Calculated properties

tetragonal MgPb3O4 (P4/mmm, tetragonal)
functional: r2SCAN+rVV10
remark: without LO-TO splitting
highest-frequency Γ mode without LO–TO splitting: 623 cm-1